Simulation summary

Task: estimate the HSE06 on r²SCAN geometries result for antimony on the silicon site at the undissociated screw dislocation in cubic elemental silicon [Fd-3m] (Burgers vector 1/2⟨110⟩, line along ⟨110⟩, core structure: glide set, reconstructed with a double period, one defect per 15.4 Å of line) (remark: the same calculation in r2SCAN missed its lab check).
Answer: defect–dislocation binding energy for q = +1, positive for attraction 0.26 eV